- a C dangling bond (backed by three Si, a C adatom over a second-layer C) near the interface of SiO2 on the polar faces of 4H-SiC, 0.5 Å into the amorphous SiO2 from interface 1, the Si face, (0001), of 4H-SiC against SiO2, total charge 0, reaction: C• + HF → C-F + H: r²SCAN (remark: one path at one site in one model; the released atom ends up bonded, not free; an end point may not be fully relaxed; the path dips below its start; not checked against measurements) energy change from the isolated neutral dangling bond and gaseous HF to the initial state -0.33 eV
- dangling bond on a Ga atom back-bonded to two As and one O, near the interface between Al2O3 and GaAs(001) terminated by Ga, 0.8 Å into the GaAs from interface 1, the upper cation-terminated (001) face of GaAs against Al2O3, total charge 0, reaction: among the atoms of Ga• + HF, a step that breaks As-Ga, Al-O and F-H and forms Al-F: HISS (remark: one path at one site in one model; an end point may not be fully relaxed; not checked against measurements) energy change from the isolated neutral dangling bond and gaseous HF to the initial state 0.07 eV, relative energy of the final state (zero: separated neutral dangling bond and HF gas molecule) -1.03 eV
- Si dangling bond (Ge, O, Si back bonds) near the interface in HfO2/SiO2/Si0.5Ge0.5(001) strained to match Si, 0.4 Å into the Si0.5Ge0.5 from interface 4, the lower (001) face of Si0.5Ge0.5 against SiO2, total charge 0, reaction: among the atoms of Si• + HF, a step that breaks Hf-F and forms Si-F: HISS (remark: one path at one site in one model; the reactants have a lower arrangement; not checked against measurements) energy change from the isolated neutral dangling bond and gaseous HF to the initial state -1.96 eV
- SiO2 on fully strained Si0.5Ge0.5(001) (a_∥ = a_Si), Si dangling bond (backed by two Si and one Ge, a centre of the Pb family) near the interface, 0.9 Å into the Si0.5Ge0.5 from interface 1, total charge 0, reaction: Si• + HF → Si-F + H: HISS (remark: one path at one site in one model; the released atom ends up bonded, not free; an end point may not be fully relaxed; not checked against measurements) energy change from the isolated neutral dangling bond and gaseous HF to the initial state -0.15 eV